First-principles data

Calculations on vacancy-assisted In migration in iridium monosilicide (IrSi) [#62] (substitutional on the Si site, paired with a Si vacancy, b < a < c setting) with RPBE on r2SCAN geometries (remark: not checked against measurements) yield a vacancy–solute binding energy, positive for attraction of 0.43 eV.